Task: estimate the r²SCAN+rVV10 result for monoclinic Ba2TeO5(001) surface (C2/c, No. 15).
Answer: γ_surf 0.9 J/m^2

Q: What does DFT (r2SCAN) give for rhombohedral K2Ta15O32 (R-3, No. 148)?
A: The plasma energy along the a direction is 0.47 eV, the ω_p (E ∥ b) is 0.47 eV and the ω_p (E ∥ c) is 0.05 eV.

Q: What does r²SCAN+U give for NiVO3 (P-1)?
A: The magnetization M is 0.0 μ_B/atom.

Q: What does r²SCAN+rVV10 give for monoclinic Pr3SnTe2 (C2/c, No. 15) (remark: 4f moments left out)?
A: The magnetization M is 0.0 μ_B/atom.

Task: estimate the Boltzmann equation in r²SCAN result for Ca2TiO4 (P4122).
Answer: off-diagonal share of the lattice thermal conductivity at room temperature from r2SCAN Boltzmann transport 14.50 %, κ_ph anisotropy (most conductive over least conductive direction) at room temperature in r2SCAN 1.03, lattice thermal conductivity along the least conductive direction at room temperature (r2SCAN) 5.41 W m-1 K-1, mean phonon Γ/ω (r2SCAN, 300 K) 2.8 % and average κ_L at room temperature (BTE, r2SCAN) 5.47 W m-1 K-1

Q: What does DFT (r2SCAN) give for ZnGa2GeN4 (Pmn21)?
A: The hydrostatic piezoelectric coefficient d_h is 0.3 pC/N, the lowest eigenvalue of the piezoelectric strain tensor d_3jk (field along polar axis 3) is -1.4 pC/N, the largest shear piezoelectric strain constant is 3.7 pC/N and the maximum thickness-shear electromechanical coupling coefficient k² is 1.9 %.

Q: What does hybrid DFT (HSE06) give for monoclinic Ti3GeO8 (P2/m, No. 10)?
A: The calculated band gap is 3.2 eV.

Q: What does DFT (r2SCAN) give for Lu6TeO12 (R-3) (remark: without LO-TO splitting)?
A: The highest phonon wavenumber at q = 0 (without LO–TO splitting) is 713 cm⁻¹.